DFT results

1. CH2CHCCH/Ir(100): rev-vdW-DF2 ΔE_ZPE,ads 0.05 eV, net QTAIM charge on the adsorbate -0.43 e, adsorption-induced work function shift Δφ for a surface area of 1.19 nm² per adsorbate -0.61 eV, ω_max of the adsorbate (harmonic) 3018 cm⁻¹
2. CH3NCH2 adsorbed on Al-terminated Ni2Al3(10-11): rev-vdW-DF2 ΔE_ZPE,ads 0.04 eV, net QTAIM charge on the adsorbate -1.56 e, adsorption-induced work function shift Δφ for a surface area of 1.21 nm² per adsorbate -0.18 eV, ω_max of the adsorbate (harmonic) 2961 cm⁻¹